Calculated properties

| Crystal | Space group | Case | Theory | Remark | Result |
|---|---|---|---|---|---|
| La4PdO7 | C2/m | +1% uniaxial strain along [001], other dimensions held | MS1 | - | computed electronic band gap 1.02 eV |
| Al2SSeTe | #8 | lattice parameters set to Ga2SSeTe values | vdW-DF2 | - | bulk modulus B$_{0}$ 24 GPa |
| Ti2NbN3 | Immm | - | BLYP | - | N(E) within ~0.2 eV of E$_{F}$ 0.446 states/eV per atom |
| CdZn3O4 | P-4m2 | -2.25% biaxial strain in the (001) plane, other dimensions held | HSE | - | R at 589 nm 14.09 %; 589 nm refractive index 2.157; k (589 nm) 0.277; 193 nm refractive index 1.862; k (193 nm) 0.325 |
| CoRu$_{2}$Sb | Fm-3m | - | SevenNet-l3i5 (machine-learned potential) | - | atomic volume 14.9 A^3/atom |
| Ti$_{3}$NbN$_{2}$ | Imma | - | r²SCAN | - | N(E) within ~0.4 eV of E$_{F}$ 0.493 states/eV per atom |
| LuSnO | P4/nmm | cell parameters taken from GdSnO | PBEsol+SOC | - | computed electronic band gap 0.00 eV |
| YAg2Al2 | I4/mmm | - | GGA-PBEsol | - | wavenumber of the lowest-lying optical phonon at the Brillouin zone centre (negative if imaginary) 86.91 cm-1 |
| Y$_{3}$Si$_{2}$C$_{2}$ | I4/mmm | - | r²SCAN | - | wavenumber of the lowest-lying optical phonon at the Brillouin zone centre (negative if imaginary) 61.86 cm-1 |
| PtPdSi$_{4}$ | R-3m | - | r²SCAN+rVV10 | doubtful: it includes the strain energy of another functional's geometry | enthalpy of formation -0.29 eV atom⁻¹ |
| ScAuAl | P-62c | (10-10)-plane biaxial strain: +1.6% | GGA-PBEsol | - | computed electronic band gap 0.00 eV |
| HfZrTaS$_{6}$ | P3m1 | at 0.5 GPa | r²SCAN+rVV10 | - | N(E) within ~0.2 eV of E$_{F}$ 0.288 states/eV per atom |